Simulation summary

RuVO₄ (space group Cmmm) (uniaxial [001] strain of -1.2%) was studied in vdW-DF-cx, where its density of states at the Fermi level equals 0.574 states/eV per atom, its energy relative to the unstrained cell equals 0.846 meV/atom and its uniaxial stress, positive in tension equals -2.982 GPa.

Zn2AsI (space group P-6m2) (at 1 GPa) was studied in PBEsol, where its density of states at the Fermi level equals 0.203 states/eV per atom and its mean Fermi velocity equals 6.039 10⁵ m/s.

Within PBEsol, PtPdGeSi (space group Pm) (at 5 GPa) is found to have a density of states at the Fermi level of 0.249 states/eV per atom.

NiCoSi₄ (space group R-3m) (uniaxial [11-20] strain of -0.75%) was studied in optB88-vdW, where its density of states at the Fermi level equals 0.196 states/eV per atom.

Within r2SCAN, Sr2HfNbO6 (space group P4/mmm) is found to have a density of states at the Fermi level of 0.250 states/eV per atom, a shear modulus (Hill average) of 94.61 GPa, a Young's modulus (Hill average) of 241.7 GPa, an elastic constant C11 of 373.6 GPa, an elastic constant C12 of 82.50 GPa and an elastic constant C13 of 90.03 GPa.

V₂CO (space group R-3m) (+2% biaxial strain parallel to (0001), zero out-of-plane strain) was studied in PBE, where its density of states at the Fermi level equals 0.560 states/eV per atom, its mean Fermi velocity equals 3.789 10⁵ m/s and its mean in-plane stress, positive in tension equals 10.95 GPa.

NbTa₂Si₆ (space group C222) (ε_biax = -1.5% in the (001) plane) was studied in PBE, where its density of states at the Fermi level equals 0.376 states/eV per atom, its energy relative to the unstrained cell equals 8.943 meV/atom and its mean in-plane stress, positive in tension equals -6.581 GPa.

Within WC, CuSnO₂ (space group P4mm) (remark: doubtful) is found to have a density of states at the Fermi level of 0.449 states/eV per atom and a mean Fermi velocity of 3.289 10⁵ m/s.

ordered GaP₀.₅Sb₀.₅ (space group R-3m) (lattice parameters set to In₂PSb values) was studied in PBEsol (remark: doubtful), where its density of states at the Fermi level equals 0.555 states/eV per atom and its mean Fermi velocity equals 9.655 10⁵ m/s.

TaGeSi (space group I4mm) (uniaxial [110] strain of +1%) was studied in PBE, where its density of states at the Fermi level equals 0.286 states/eV per atom, its mean Fermi velocity equals 7.710 10⁵ m/s, its energy relative to the unstrained cell equals 1.624 meV/atom and its uniaxial stress, positive in tension equals 3.419 GPa.

Ti₂CGe MAX phase (uniaxial [0001] strain of -0.75%) was studied in PBE (remark: doubtful), where its density of states at the Fermi level equals 0.393 states/eV per atom.

Within r²SCAN+rVV10, Ni₂CoSi₆ (space group Immm) is found to have a density of states at the Fermi level of 0.130 states/eV per atom.

Within PBEsol, CuMnF₄ (space group Cmmm) is found to have a density of states at the Fermi level of 0.464 states/eV per atom, a spin polarisation near the Fermi level of 100 % and a largest spin moment on one atom of 4.166 μB.

Co₂PdPtSi₄ (space group Pm) (uniaxial [010] strain of -3%) was studied in PBEsol, where its density of states at the Fermi level equals 0.305 states/eV per atom.

Within PBE, WC-type MoN (space group P-6m2) is found to have a density of states at the Fermi level of 0.529 states/eV per atom and a mean Fermi velocity of 6.491 10⁵ m/s.

ordered Mo₀.₂₅W₀.₇₅ (space group Fm-3m) was studied in PW91 (remark: doubtful: the k-mesh, or the interpolation on it, may be too coarse), where its density of states at the Fermi level equals 0.536 states/eV per atom and its mean Fermi velocity equals 4.838 10⁵ m/s.

Within rev-vdW-DF2, Al₂CuAg (space group P2/m) (+2.4% biaxial strain parallel to (001), zero out-of-plane strain) is found to have a density of states at the Fermi level of 0.324 states/eV per atom, a mean Fermi velocity of 9.302 10⁵ m/s, an energy relative to the unstrained cell of 11.05 meV/atom and a mean in-plane stress, positive in tension of 4.535 GPa.

VN (vanadium(III) nitride) (space group P6₃mc) (ε_biax = +1% in the (0001) plane) was studied in PBE, where its density of states at the Fermi level equals 0.524 states/eV per atom, its mean Fermi velocity equals 2.245 10⁵ m/s, its energy relative to the unstrained cell equals 1.857 meV/atom and its mean in-plane stress, positive in tension equals 2.626 GPa.

Sn4CuAu3 (space group P-3m1) (+2% biaxial strain in the (0001) plane, other dimensions held) was studied in PBE, where its density of states at the Fermi level equals 0.360 states/eV per atom, its energy relative to the unstrained cell equals 8.192 meV/atom and its mean in-plane stress, positive in tension equals 2.969 GPa.

Within LDA (VWN), GeSb (space group P4/mmm) is found to have a density of states at the Fermi level of 0.528 states/eV per atom and a mean Fermi velocity of 11.72 10⁵ m/s.

Within PBE+D3(BJ), ordered TiSe₁.₅Te₀.₅ (space group P3m1) (lattice parameters set to Mo₂Se₃Te values) is found to have a density of states at the Fermi level of 0.719 states/eV per atom.

Within PBE, α-elemental tantalum is found to have a density of states at the Fermi level of 1.313 states/eV per atom, a mean Fermi velocity of 6.033 10⁵ m/s, a shear modulus (Hill average) of 65.14 GPa, a Young's modulus (Hill average) of 175.8 GPa, an elastic constant C11 of 263.6 GPa and an elastic constant C12 of 159.5 GPa. Measurements on Ta (Im-3m) find a shear modulus of 70 GPa, a Young's modulus of 186 GPa (body-centered cubic, 298 K), a C11 of 266 GPa (bcc) and a C12 of 161 GPa (single crystal, 300 K).

Within PBE, InAg₂Au (space group P3m1) (remark: doubtful) is found to have a density of states at the Fermi level of 0.267 states/eV per atom and a mean Fermi velocity of 9.176 10⁵ m/s.

Within r²SCAN+rVV10, NbBiPb₂O₆ (space group P4/mmm) is found to have a density of states at the Fermi level of 0.192 states/eV per atom.

NiTi₂HfSi₄ (space group Pm) (at 20 GPa) was studied in PBE, where its density of states at the Fermi level equals 0.438 states/eV per atom.

Pt₃Co₃Mo₂ (space group Pmmm) was studied in PBEsol, where its density of states at the Fermi level equals 1.265 states/eV per atom, its spin polarisation near the Fermi level equals 18.38 % and its largest spin moment on one atom equals 0.624 μB.

Within PBEsol, NbTiBa₂Se₆ (space group P-3m1) (remark: doubtful) is found to have a density of states at the Fermi level of 0.143 states/eV per atom.

Within PBEsol, BaGe (barium monogermanide) (space group Cmcm) (uniaxial [001] strain of -1%) is found to have a density of states at the Fermi level of 0.379 states/eV per atom, an energy relative to the unstrained cell of 0.657 meV/atom and a uniaxial stress, positive in tension of -0.557 GPa.

NiPtSi₂ (space group Pmc2₁) was studied in RPBE, where its density of states at the Fermi level equals 0.240 states/eV per atom.

Ag2CuSn (space group P21/m) was studied in LAK, where its density of states at the Fermi level equals 0.214 states/eV per atom.

Within rVV10, ReMoSe₄ (space group P-6m2) is found to have a density of states at the Fermi level of 0.559 states/eV per atom, a spin polarisation near the Fermi level of 29.37 % and a largest spin moment on one atom of 0.536 μB.

Within PBEsol, Sn₉Pb (space group C2) is found to have a density of states at the Fermi level of 0.462 states/eV per atom.